PtSi in Pnma, free-standing 1.19 nm thick (001) film, 16 atomic layers, both faces Si-terminated and cut 0.66 Å above the next Pt layer, 300 K, current along [010] by PBEsol + non-self-consistent spin-orbit coupling on rescaled r2SCAN geometries (remark: not checked against measurements) => ballistic conductance per unit width for a Fermi level shift of -0.2 eV 8.06 G₀/nm, ballistic conductance per unit width for a Fermi level shift of -0.1 eV 7.45 G₀/nm, ballistic conductance per unit width for a Fermi level shift of +0.1 eV 6.77 G₀/nm, ballistic conductance per unit width for a Fermi level shift of +0.2 eV 7.52 G₀/nm
amorphous InGaZnO₄ cooled from the melt at 270 K/ps, O atom (bonded to 1 In, 1 Ga and 1 Zn at 1.82 to 2.11 Å), quenched structure 5, no defects by HSE06 on r2SCAN geometries (remark: such values missed their lab check; a learned potential made the glass) => ¹⁷O QCC (C_Q) 4.90 MHz
otherwise H-saturated Si(001)(2×1) containing SB steps without rebonding, reaction B2H6(g) → BH3* + BH3(g) (dissociative adsorption) at two neighbouring atoms of a step's edge (bare Si and bare Si), A = 4.73 nm² per surface cell by RPBE//r2SCAN+rVV10 (remark: not checked against measurements) => E_ads before reaction (negative = bound) 0.16 eV, energy of reaction between isolated reactants and isolated products 1.12 eV
interstitial H near the interface of Si4O5N2 on Si(001), 8.2 Å into the Si from interface 2, bonded to 2 Si at charge +1, bonded to 1 Si at charge -1, Fermi level at the VBM of Si, against H2 molecules by HISS (remark: one site in one model; not checked against measurements) => formation energy (q = +1) 0.61 eV, formation energy (q = 0) 1.78 eV, formation energy (q = -1) 2.83 eV
Si-terminated bare CoSi₂(111) surface (outermost trilayer Si-Co-Si), C atom (bonded to O and Co; C-O 1.14 Å, C-Co 1.80 Å; one of 2 alike) of intact adsorbed Co(CO)3(NO), 0.91 nm⁻² coverage by PBEsol ΔSCF on r2SCAN+rVV10 geometries (remark: its lab check passed, but had no case like this; at best metastable, as a reacted form is lower) => C 1s BE (vs. EF, one-point calibration to experiment) 286.31 eV
GeH(NH₂)₃ → GeH(NH₂)₂ + NH₂ (gas phase) by ωB97M-V//ωB97X-D3(BJ) (remark: not checked against measurements) => BDE at 0 K 3.70 eV
AgInSe2 in R-3m by PBEsol + Boltzmann transport with electron-phonon scattering (remark: the same calculation in r2SCAN missed its lab check; it has a gap, or nearly one, in some functional, so may be no metal; the lattice has imaginary phonons at 295 K in one or more functionals; may not be converged; the phonons aren't converged) => a-axis phonon-limited resistivity at 295 K 123 μΩ·cm, ρc(295 K), phonon-limited 96.3 μΩ·cm, resistivity due to phonon scattering at T = 295 K (1/σ_avg, with σ averaged over directions) 113 μΩ·cm, EMFP at 295 K (ρλ product / phonon-limited resistivity) 2.04 nm
one Ir adatom on the Mo(110) surface biaxially compressed by 3% by RPBE (remark: the same calculation in r2SCAN+rVV10 missed its lab check on metal adatoms) => adsorption energy referenced to the isolated gas-phase atom (negative if bound) -6.660 eV
gaseous InBr3, name: indium tribromide by binary-encounter-Bethe (BEB) theory on Hartree-Fock orbitals with an ωB97M-V threshold (remark: not checked against measurements) => maximum total electron-impact ionization cross section 15.2 Å², electron energy at which the ionization cross section peaks 64 eV
Zn in place of one Ru atom 3.9 Å below the stepped Ru(10-15) surface by rev-vdW-DF2 => height of Zn relative to the top atomic plane of the clean surface -3.86 Å, deviation of the zinc atom from the regular lattice position 0.02 Å, distance from the zinc atom to its nearest ruthenium neighbor 2.66 Å, Bader effective charge of Zn 0.29 e, largest shift in a host atom's position 0.06 Å
an O vacancy near the interface of amorphous HfO2 on amorphous In2O3, 0.6 Å into the amorphous In2O3 from interface 1, total charge +1, reaction: H in the O vacancy → the vacancy + H on a nearby anion by HISS + transition-state theory with a kT/h prefactor (remark: one path at one site in one model; an end point may not be fully relaxed; the products have a lower arrangement; not checked against measurements) => common logarithm of the zero-point-corrected back-reaction rate in s⁻¹ at 125 °C -2.4, common logarithm of the zero-point-corrected back-reaction rate in s⁻¹ at 400 °C 4.1
interface-adjacent O vacancy for o-Hf₀.₅Zr₀.₅O₂(100) on a-SiO₂, z = 4.4 Å into a-SiO₂ (z = 0 at interface 1), bonding neighbors: 2 Si by HSE06 (remark: one site in one model) => net magnetic moment (spin only) in charge state +2 0.00 Bohr magnetons, nearest Si–Si spacing across the vacancy for q = +2 5.99 Å
single zinc adatom on suspended monolayer PtSe₂ (1T polytype) without defects by rev-vdW-DF2 on r2SCAN+rVV10 geometries (remark: not checked against measurements) => through-sheet diffusion barrier from the deepest site 2.13 eV
wurtzite GaN doped with 8.33% La on the cation sites, fully relaxed, single Ga₄₄La₄N₄₈ SQS by r2SCAN+rVV10 (remark: not checked against measurements) => cell length a 3.248 Å, unit-cell edge c 5.249 Å
alpha-alumina in R-3c, (Ge_{Al}–Hᵢ) defect complex, charge -1, spin 1/2, about C3 symmetry, nucleus: Al with 6 O at 1.80 to 1.99 Å, 3.83 Å from the atom with the most spin, mean of 3 alike by HSE06 (remark: the isotropic part lacks core polarization) => a_iso(²⁷Al) 3.88 MHz, axial hyperfine coupling constant b of ²⁷Al with A∥ = a + 2b 0.56 MHz
gas-phase dissociation ZrCl4(thf) → ZrCl3(thf) + Cl, thf: tetrahydrofuran by B2GP-PLYP-D3(BJ)//ωB97X-D3(BJ) (remark: not checked against measurements) => BDE at 0 K 4.82 eV
tetragonal P42/nmc Hf₀.₅Zr₀.₅O₂ with Ti substituting 37.5% of the cations, fully relaxed, single Ti₁₂Hf₁₀Zr₁₀O₆₄ SQS by r2SCAN+rVV10 (remark: the tetragonal cell is distorted, and is tetragonal only on average) => density 6.873 g/cm³, effective frequency of the polar phonons 235 cm⁻¹
amorphous In-Ga mixed oxide with a molar In-to-Ga ratio of 1:5, Ga atom (bonded to 4 O at 1.80 to 1.91 Å), quenched structure 2, no defects by r2SCAN with semicore states (remark: such values missed their lab check; a learned potential made the glass) => C_Q(⁷¹Ga) 17.3 MHz
5-layer stack of MoS2 in AbA BcB CbC BaB AcA stacking, site order: bottom to top, uppercase = anion by rev-vdW-DF2 (remark: not checked against measurements) => lattice constant set equal to that of the freestanding monolayer 3.163 Å, interlayer binding energy Eb per interface 22.69 meV/Å², Δφ (electrostatic potential in vacuum, above minus below) -188.9 mV, out-of-plane 2D polarization (positive upward) -1.673 pC/m
the reaction SiH(CH3)2* → Si(CH3)2* + H* on Cu(111) by harmonic transition-state theory on r2SCAN+rVV10//rev-vdW-DF2 (remark: the same calculation in rev-vdW-DF2 missed its lab check on barriers) => lg(k_fwd/s⁻¹) at 200 °C 10.8, lg(k_fwd/s⁻¹) at 300 °C 11.3, lg(k_fwd/s⁻¹) at 400 °C 11.7, log10 of the reverse rate constant in s⁻¹ at 300 °C, per site at unit coverages 11.4
amorphous form of Ga₂O₃, O atom (neighbours Ga at 1.78 Å (which has 5 O), Ga at 1.78 Å (4 O)), pristine structure from quench run 2, 1 eV line broadening, absolute energy scale set by the measured peak of ZnO by r2SCAN with half a core hole (remark: such values missed their lab check; a learned potential made the glass) => O K-edge absorption onset at a cross section of 0.25 Mb 531.89 eV, centre of gravity of the oxygen K-edge X-ray absorption spectrum over 528–548 eV 539.13 eV, 1st peak energy in O K-XANES (of 3 peaks) 534.2 eV, energy position of oxygen K-edge XANES peak 2 of 3 537.5 eV, energy of the 3rd of 3 absorption maxima at the oxygen K edge 546.1 eV
the aqueous cleavage of the Sn-O bond of Sn(CH3)(OH)2-OSn(OH)2CH3 (a cluster model of a tin-oxo resist) by two HF, 3 further explicit waters, etchant at 1 mol/L, its parts already together, a path on which the metal first binds the new group by r2SCAN-D4/SMD//B3LYP-D4 (remark: this method missed its lab check; includes the metal's uptake of water; the metal may hold too few waters; forms with a further bridge, which can be much lower, were left out) => Gibbs free energy of the reactant complex relative to the separated reactants at 25 °C -37.3 kJ mol⁻¹, G(TS1) − G(separated reactants) for Sn–F formation at 25 °C 2.0 kJ mol⁻¹, ΔG for forming the first intermediate, with the bond unbroken and a new non-water ligand on the metal, from the separate reactants at 25 °C -30.0 kJ mol⁻¹, second-intermediate free energy referenced to the free reactants (bond not yet broken, entering group other than water bonded to the metal, 25 °C) -53.7 kJ mol⁻¹, ΔG of INT3 vs. separated reactants (bond intact, new ligand other than H2O on the metal, 25 °C) -79.1 kJ mol⁻¹, G(TS4) − G(separated reactants) at 25 °C (TS4 involving 3 H transfers) -56.2 kJ mol⁻¹
an adlayer of PF3 on Si-terminated Mo5Si3(110), 1.01 nm² cell by harmonic free energies on rev-vdW-DF2 (remark: not checked against measurements; rough, and ignores reactions) => equilibrium coverage at 200 °C and 10 Pa PF₃ 0.0 per nm², equilibrium coverage at 300 °C and 10 Pa PF₃ 0.0 per nm², equilibrium coverage at 400 °C and 10 Pa PF₃ 0.0 per nm²
otherwise clean In0.25Ga0.75N(10-10), reaction Mg(C5H5)2(g) + NH2* → NH(MgC5H5)* + C5H6(g) (exchange with a surface group; the two bonds swap partners) at a surface Ga atom, a neighbouring N bears H, 1.39 nm² cell by r2SCAN+rVV10 (remark: one random arrangement of the alloy) => Mg-N bond length of the newly formed bond in the product 2.03 Å